Calculated properties

HSE12s run on monoclinic AuPdV2Ti4 (Pm) (remark: doubtful: it includes the strain energy of another functional's geometry) finished: energy of mixing from Ti2VAu and Ti2VPd in the Ama2 structure = -1.778 meV/atom